First-principles data

An O atom (bonded to 1 Ga and 3 Zn at 1.87 to 2.11 Å) in a-GaZnO (Ga:Zn = 1:2) (defect-free, quenched sample 6) was studied in LAK on r2SCAN geometries (remark: such values missed their lab check; a learned potential made the glass), where its ¹⁷O quadrupole coupling constant (C_Q) equals 2.66 MHz.